First-principles data

[r2SCAN] W2IrCu (space group I4/mmm): density of states within about 0.2 eV of the Fermi level = 1.013 states/eV per atom, mean Fermi velocity = 3.286 10⁵ m/s, Drude plasma energy (mean over directions) = 5.324 eV, Drude plasma energy (in the basal plane) = 5.898 eV, Drude plasma energy (along c) = 3.933 eV, resistivity times mean free path, ρλ (mean over directions) = 7.978 10⁻¹⁶ Ω m²
[HSE06] Ca-Au-Cu compound CaAuCu (space group Imm2): density of states within about 0.2 eV of the Fermi level = 0.317 states/eV per atom, shear modulus (Hill average) = 24.50 GPa, Young's modulus (Hill average) = 64.93 GPa, Poisson's ratio (Hill average) = 0.325, longitudinal speed of sound in a polycrystal = 3.445 km/s, transverse speed of sound in a polycrystal = 1.754 km/s
[HSE06] Rh-Sn compound Rh5Sn (space group R32): density of states within about 0.2 eV of the Fermi level = 1.075 states/eV per atom
[AM05] CaMgCu (space group P4/nmm): density of states within about 0.2 eV of the Fermi level = 0.587 states/eV per atom
[LDA] Nb-Au compound NbAu (space group Cmme): density of states within about 0.2 eV of the Fermi level = 0.636 states/eV per atom, mean Fermi velocity = 5.176 10⁵ m/s, Drude plasma energy (mean over directions) = 6.221 eV, resistivity times mean free path, ρλ (mean over directions) = 8.715 10⁻¹⁶ Ω m²
[PBEsol] platinum telluride (PtTe2) (space group P-3m1): density of states within about 0.2 eV of the Fermi level = 0.417 states/eV per atom, mean Fermi velocity = 5.804 10⁵ m/s
[HSE06] La-Ag-In compound LaAgIn3 (space group I4mm): density of states within about 0.2 eV of the Fermi level = 0.224 states/eV per atom
[HSE06] W-Pt-Ag compound WPtAg (space group P4/nmm), +2.4% equibiaxial strain in (001), other strain components zero: density of states within about 0.2 eV of the Fermi level = 0.335 states/eV per atom, energy relative to the unstrained cell = 26.05 meV/atom, mean in-plane stress, positive in tension = 10.22 GPa